DFT results

Q: What does PET-OMat-S (machine-learned potential) give for Ti6ZnGa (Pm-3, cubic)?
A: The bulk modulus is 113 GPa.

Task: estimate the HSE06 result for BaAl2Hf2O8 (P-3, trigonal) (remark: doubtful: it includes the strain energy of another functional's geometry).
Answer: heat of formation -3.31 eV/atom

Task: estimate the r2SCAN+rVV10 result for Re3Pt12Ni (P4/mmm, tetragonal).
Answer: total magnetic moment per atom 0.43 Bohr magnetons per atom

Q: What does PBEsol give for TlSe-type In0.5Ga0.5Se (I4/mcm, tetragonal) (initial space group I4cm)?
A: The density of electronic states g(E) within roughly 0.4 eV on either side of the Fermi level is 0.131 states/eV per atom and the relative total energy (I4/mcm phase taken as zero) is -27.24 meV per atom.